Calculated properties

When Ag6Cu intermetallic in C2/m, monoclinic (under +5.4% shear between [100] and [010]) is calculated with EAM (force field), the energy relative to the unstrained cell is 7.047 meV/atom and the shear stress is 2.606 GPa.